Computed values

At the r2SCAN meta-GGA level, TiCrB4 [P6/mmm] (no spin) shows a bulk modulus B0 of 282 GPa. At the r2SCAN+rVV10 level, YCu3Sb2 [P-3m1] (spin polarisation off) shows a calculated E_gap of 0.00 eV.